formula, symmetry, case, theory, remark, WF [eV]
MoCo3, Pm-3m, "(111) surface, 8.2 Å film", DFT-PBEsol, -, 5.24
ScGe₂SbS₅, P3m1, "atomically thin sheet, 2-layer", DFT-r2SCAN, doubtful, 6.52
HfMo(010) surface, Cmmm, 9.8 Å thin film, rev-vdW-DF2, -, 4.26
InAg₃(100) surface, I4/mmm, 6.3 Å thin film, optB88-vdW, -, 4.19